{"formula": "isolated W atom adsorbed on 1L-WS₂ at +1.5% biaxial strain", "xc": "r2SCAN+rVV10", "remark": "this method missed its lab check on metal adatoms; one such structure, met by chance", "adsorption energy from the free atom, once it has entered or rearranged the surface [eV]": -3.973}